rhombohedral germanium monotelluride (GeTe) [R3m, rhombohedral], polar rhombohedral structure, in compression along [0001], other stresses relaxed; r²SCAN (remark: past the first instability in r2SCAN); effective elastic modulus of the slowest sound wave at a compressive strain of 8% -934.3 GPa; effective elastic modulus of the slowest sound wave at a compressive strain of 12% 15.3 GPa; effective elastic modulus of the slowest sound wave at a compressive strain of 20% 9.8 GPa; effective elastic modulus of the slowest sound wave at a compressive strain of 30% 12.2 GPa
cubic strontium difluoride (SrF2) [Fm-3m, cubic], fluorite lattice, pulled along [110], free to deform laterally and in shear; r²SCAN; minimum acoustic wave modulus ρv_min² (12.5% strain in tension) 13.5 GPa